formula & case & method & remark & result \\
\hline
gaseous RuMeCl3⁻ & doublet, anion of: trichloro(methyl)ruthenium & ωB97X-D3(BJ) & a ground state's spin is unsure & lowest Hirshfeld spin population among the chlorine atoms 0.03; highest Hirshfeld spin population among the chlorine atoms 0.07 \\
gaseous NbF2Cl3⁺ & doublet, cation of: trichlorodifluoroniobium & ωB97X-D3(BJ) & - & lowest Hirshfeld spin population among the chlorine atoms 0.00; highest Hirshfeld spin population among the chlorine atoms 0.50 \\
gaseous SiHCl2I⁺ & doublet, cation of: dichloroiodosilane & ωB97X-D3(BJ) & - & lowest Hirshfeld spin population among the chlorine atoms 0.00; highest Hirshfeld spin population among the chlorine atoms 0.08; Hirshfeld atomic spin population of iodine 0.91 \\
gaseous B(vinyl)Cl2⁺ & doublet, cation of: dichloro(vinyl)borane & ωB97X-D3(BJ) & - & lowest Hirshfeld spin population among the chlorine atoms -0.01; highest Hirshfeld spin population among the chlorine atoms 0.14 \\
gaseous [(InCl3)2]⁻ & doublet, anion of: indium trichloride dimer & ωB97X-D3(BJ) & - & lowest Hirshfeld spin population among the chlorine atoms 0.00; highest Hirshfeld spin population among the chlorine atoms 0.14 \\
gaseous CrOCl4⁺ & doublet, rearranged, cation of: tetrachlorooxochromium & ωB97X-D3(BJ) & - & lowest Hirshfeld spin population among the chlorine atoms 0.00; highest Hirshfeld spin population among the chlorine atoms 0.11 \\